Q: What does optB88-vdW//rev-vdW-DF2 give for the reaction SiCl2CH2CHCH2* → CH2CHCH2* + SiCl2* on Si-terminated NiSi2(111) (remark: the same calculation in rev-vdW-DF2 missed its lab check)?
A: The forward activation barrier from the adsorbed reactant is 1.25 eV.

Task: estimate the optB88-vdW//r2SCAN+rVV10 result for tetrakis(ethylmethylamido)hafnium adsorbed on a full inhibitor layer of butanethiol (bound by BuSH + OH* → C4H9S* + H2O; 3.3 per nm²) on amorphous HfO2 with 6.7×10¹⁴ OH/cm² (1.19 nm² cell) (remark: not checked against measurements; one patch of a glass that a learned potential made).
Answer: molecular E_ads, negative for exothermic adsorption -1.19 eV